Calculated properties

1. zinc-blende GaP [F-43m], Sn on P's site, in its lowest form at each charge: HSE06 hybrid DFT (remark: not checked against measurements) change in formation energy at a hydrostatic volume change of -1.5% (charge 0) 131 meV, change in formation energy at a hydrostatic volume change of +1.5% (charge 0) -129 meV, change in formation energy at -2% biaxial strain in the (001) plane in the most favourable orientation (charge 0) 135 meV, change in formation energy at +2% biaxial strain in the (001) plane in the most favourable orientation (charge 0) -247 meV, change in formation energy at -1% strain under uniaxial stress along [110] in the most favourable orientation (charge 0) 10 meV, change in formation energy at +1% strain under uniaxial stress along [110] in the most favourable orientation (charge 0) -68 meV
2. polar o-Hf$_{0.25}$Zr$_{0.75}$O$_2$ with 12.5% of the cations replaced by Sc and 3.12% of the O sites left vacant as compensation, fully relaxed, one Zr$_{21}$Hf$_7$Sc$_4$O$_{62}$ special quasirandom structure (SQS), single-domain, x_1 along the long axis and x_3 along P, with P referenced to fluorite: r2SCAN meta-GGA (remark: not checked against measurements) elastic constant C11 313 GPa, elastic constant C22 383 GPa, elastic constant C33 397 GPa, elastic constant C23 129 GPa, elastic constant C13 97 GPa, elastic constant C12 127 GPa
3. RhCp(CO)2 adsorbed on Rh(211) precovered with 11.2 H per nm², cell cross-section 1.78 nm^2: rev-vdW-DF2 (remark: an adsorbate's ring lies on the surface, and has nearly left its metal) C-O bond length within the adsorbate 1.18 Å
4. zircon (ZrSiO$_4$), La$_{\mathrm{Zr}}$, charge 0, spin 1/2, about C1 symmetry, nucleus: La with 8 O at 2.32 to 2.48 Å, part of the defect, 4.87 Å from the atom with the most spin: PBEsol on HSE06 geometries (remark: the defect's images may have set the spin's place) net spin on the atom (in its Voronoi cell) 0.007 electrons
5. hydroxylated α-Al$_2$O$_3$(0001), with 15.3 bridging OH per nm², reaction O-H* + O-Ta(NMe2)4* → (O)2Ta(NMe2)3* + HNMe2 (later ligand exchange; following O-H* + Ta(NMe2)5 → O-Ta(NMe2)4* + HNMe2; the grafted Ta is bonded to one O of the surface), slab area 1.37 nm² per cell: HSE06-D3(BJ)//r2SCAN+rVV10 (remark: not checked against measurements) reaction energy (to the separated products) -0.56 eV, reaction energy (to the separated products, at the best site found) -0.71 eV, reaction energy (to the adsorbed products, before desorption) -0.86 eV, desorption energy of the gaseous product 0.29 eV
6. rhombohedral perovskite lanthanum aluminate, Co$_{\mathrm{Al}}$: r2SCAN with HSE06 band edges (remark: such peaks were too low in GaN; this method missed its lab check on levels) emission peak if radiative (electron capture at charge +1) 3.27 eV
7. reaction of W(OH)2Cl3 with H2O to form W(OH)3Cl2 and HCl in the gas phase: ωB97M-V//ωB97X-D3(BJ) (remark: this method missed its lab check on transition metals' reaction enthalpies; strong spin-orbit coupling is left out) reaction enthalpy at 298 K 3.9 kJ/mol, Gibbs energy of reaction at 100 °C and 1 bar 6.3 kJ/mol, Gibbs energy of reaction at 200 °C and 1 bar 6.7 kJ/mol, Gibbs energy of reaction at 300 °C and 1 bar 7.0 kJ/mol, Gibbs energy of reaction at 400 °C and 1 bar 7.2 kJ/mol
8. Si-N cleavage reaction in silicon nitride wet etching by aqueous OH⁻ (model cluster SiF$_3$-N(SiH$_3$)$_2$), associative attack at 1 molar etchant, with 4 more water molecules included explicitly: PBE0-D3(BJ)/SMD//B3LYP-D4 (remark: this method missed its lab check; no saddle was found, so a constrained structure stands in for it; in ωB97M-V/SMD it lies below a neighboring minimum, so is no barrier from that side) Gibbs energy of the first transition state relative to the separated reactants (Si-O forms, 25 °C) 34.1 kJ/mol
9. aqueous-phase [WO$_2$(C$_4$H$_4$O$_5$)(OH)]−, octahedral, singlet, ligand bound by 1 alcohol O and 2 carboxyl O, protonated at carboxyl O; ligand, in any protonation state: L-malate: B3LYP-D4/C-PCM with 12 explicit outer waters mean bond length from W to the ligand's alcohol O 1.954 Å, mean bond length from W to the ligand's carboxyl O 2.301 Å, mean bond length from W to oxo 1.754 Å, mean bond length from W to hydroxide 1.912 Å, number of hydrogen bonds donated to the outer waters 2, number of hydrogen bonds accepted from the outer waters 7
10. HfO2 [Pca21], Si on Hf's site next to Ti on Hf's site, charge +1, spin 1/2, about C1 symmetry, nucleus: O with 1 Si at 1.86 Å and 2 Hf at 2.08 to 2.21 Å, 2.27 Å from the atom with the most spin: HSE06 hybrid DFT (remark: a lower, rearranged state exists; the electron may be partly the host's own) isotropic ¹⁷O hyperfine coupling a -42.2 MHz, axial ¹⁷O hyperfine coupling b (A∥ = a + 2b) -36.0 MHz, quadrupole coupling eQVzz/h of ¹⁷O -2.81 MHz, field-gradient asymmetry η 0.54, net spin on the atom (in its Voronoi cell) 0.211 electrons, net s spin on the atom (in its PAW sphere) 0.007 electrons
11. third transition state for cleavage of the In-O bond of In(OH)$_2$(H$_2$O)-OIn(OH)$_2$(H$_2$O), a cluster model of In$_2$O$_3$, by HF$_2$⁻ in the presence of NH$_4$⁺ in aqueous solution, 3 further explicit waters, etchant at 1 mol/L, its parts already together, a path on which the metal first binds the new group; at this point: In-O breaks: ωB97M-V/SMD//B3LYP-D4 In-O Wiberg bond order (bond to the leaving group) 0.07, intrinsic atomic orbital charge on the central In 1.60 e, intrinsic atomic orbital charge on the leaving O -0.93 e
12. diamond cubic Si [Fd-3m], Ga on Si's site next to Se on Si's site, charge 0, spin 1/2, about C3v symmetry, nucleus: Si with 4 Si at 2.36 Å, 5.84 Å from the atom with the most spin, mean of 3 alike: HSE06 hybrid DFT (remark: probably depends on the cell's size; the isotropic part lacks core polarization) principal ²⁹Si hyperfine value (smallest in size) -16.7 MHz, principal ²⁹Si hyperfine value (middle in size) -16.8 MHz, principal ²⁹Si hyperfine value (largest in size) -17.5 MHz
13. zinc-blende InP [F-43m], Si on In's site next to a vacancy of P, charge +1, Cs symmetry, local vibrational mode: the 4th highest of 5, in a phonon gap: r2SCAN meta-GGA (remark: its lab check passed, but had no case like this) isotope shift of the harmonic wavenumber (³⁰Si in place of ²⁸Si at the defect's Si) -1.5 cm-1
14. In$_2$O$_3$ in the amorphous phase, O atom (bonded to 4 In at 2.21 to 2.25 Å), pristine structure from quench run 7: r2SCAN meta-GGA (remark: such values missed their lab check; a learned potential made the glass) quadrupole coupling C_Q of ¹⁷O 2.28 MHz, field-gradient asymmetry η 0.32
15. ZrN(100) surface carrying 2.4 adsorbed bromine atoms per nm², with no adsorbates beforehand, reaction HBr(g) → Br(surface) + 1/2 H2(g), 0.84 nm^2 surface supercell: rev-vdW-DF2//r2SCAN+rVV10 (remark: not checked against measurements) mean reaction energy (from zero up to this coverage) -2.29 eV
16. single Sc atom on suspended h-BN monolayer containing one Stone-Wales (5-7-7-5) defect: r2SCAN+rVV10 (remark: not checked against measurements; the highest hop lies on one face, not in the crossing) barrier to pass through the sheet from its deepest site 3.86 eV